First-principles data

| Crystal | System | Functional | Remark | Result |
|---|---|---|---|---|
| zinc-blende SiGe | Sn on the Ge site adjacent to a Si-site vacancy, an ordered alloy, charge +1, spin 1/2, about Cs symmetry | r2SCAN on HSE06 geometries | sensitive to the k-mesh | total spin population on the Ge atoms 0.64 electrons; total spin population on the Si atoms 0.38 electrons; total spin population on the Sn atoms -0.01 electrons |
| rutile germanium(IV) oxide | Si on the Ge site adjacent to a Ge-site vacancy, charge -3, spin 1/2, about C1 symmetry | HSE06 | - | total spin population on the Ge atoms -0.01 electrons; total spin population on the O atoms 1.02 electrons; total spin population on the Si atoms -0.01 electrons |
| monoclinic zirconium(IV) oxide | Ge on the Zr site adjacent to Ge on the Zr site, charge +1, spin 1/2, about Ci symmetry | HSE06 | - | total spin population on the Ge atoms -0.02 electrons; total spin population on the O atoms 1.03 electrons; total spin population on the Zr atoms -0.01 electrons |